Computed values

Compound & Space group & Method & Result \\
\hline
CaBiBr$_2$ & R$\bar{3}$m, #166 & HSE06 with spin-orbit coupling & E$_g$ (HSE06+SOC) 0.61 eV; topologically nontrivial band gap calculated with HSE06 0.61 eV \\
KSrBi & P6$_3$/mmc, #194 & HSE06 with spin-orbit coupling & E$_g$ (HSE06+SOC) 0.00 eV; E$_{inv}$ (HSE06, negative for inverted bands) -0.01 eV; topologically nontrivial band gap calculated with HSE06 0.00 eV \\
BaCaGe & P4/nmm, #129 & HSE06 with spin-orbit coupling & E$_g$ (HSE06+SOC) 0.36 eV; E$_{inv}$ (HSE06, negative for inverted bands) 0.36 eV \\
half-Heusler ScAuSn & - & HSE06 with spin-orbit coupling & E$_g$ (HSE06+SOC) 0.16 eV; E$_{inv}$ (HSE06, negative for inverted bands) 2.09 eV \\
SrPb2As2 & P-3m1 & HSE06 with spin-orbit coupling & E$_g$ (HSE06+SOC) 0.00 eV; E$_{inv}$ (HSE06, negative for inverted bands) 0.00 eV; topologically nontrivial band gap calculated with HSE06 0.00 eV \\
pilsenite (Bi$_4$Te$_3$) & R$\bar{3}$m, #166 & HSE06 with spin-orbit coupling & E$_g$ (HSE06+SOC) 0.00 eV; topologically nontrivial band gap calculated with HSE06 0.00 eV \\
NaAuIn$_2$ & Cmcm, #63 & HSE06 with spin-orbit coupling & E$_g$ (HSE06+SOC) 0.00 eV; E$_{inv}$ (HSE06, negative for inverted bands) -1.89 eV; topologically nontrivial band gap calculated with HSE06 0.00 eV \\
BiTeI & P$\bar{3}$m1, #164 & HSE06 with spin-orbit coupling & E$_g$ (HSE06+SOC) 0.00 eV; E$_{inv}$ (HSE06, negative for inverted bands) -0.01 eV \\
Li$_2$BaGe & Pmmn, #59 & HSE06 with spin-orbit coupling & E$_g$ (HSE06+SOC) 0.00 eV; E$_{inv}$ (HSE06, negative for inverted bands) 0.63 eV; topologically nontrivial band gap calculated with HSE06 0.00 eV \\
Yb$_4$As$_2$O & I4/mmm, #139 & HSE06 with spin-orbit coupling & E$_g$ (HSE06+SOC) 0.00 eV; topologically nontrivial band gap calculated with HSE06 0.00 eV \\
LaSbPo & P2$_1$/m, #11 & HSE06 with spin-orbit coupling & E$_g$ (HSE06+SOC) 0.00 eV; topologically nontrivial band gap calculated with HSE06 0.00 eV \\
NaBa2PbH & P4/mmm & HSE06 with spin-orbit coupling & E$_g$ (HSE06+SOC) 0.00 eV; topologically nontrivial band gap calculated with HSE06 0.00 eV \\
Ba$_3$PbS & Pm$\bar{3}$m, #221 & HSE06 with spin-orbit coupling & E$_g$ (HSE06+SOC) 0.00 eV; E$_{inv}$ (HSE06, negative for inverted bands) -0.49 eV \\
RaPoO$_3$ & Pm$\bar{3}$m, #221 & HSE06 with spin-orbit coupling & E$_g$ (HSE06+SOC) 0.97 eV; E$_{inv}$ (HSE06, negative for inverted bands) -2.37 eV; topologically nontrivial band gap calculated with HSE06 0.97 eV \\
Tl2Sn2Po3 & R-3m & HSE06 with spin-orbit coupling & E$_g$ (HSE06+SOC) 0.00 eV; E$_{inv}$ (HSE06, negative for inverted bands) -0.38 eV; topologically nontrivial band gap calculated with HSE06 0.00 eV \\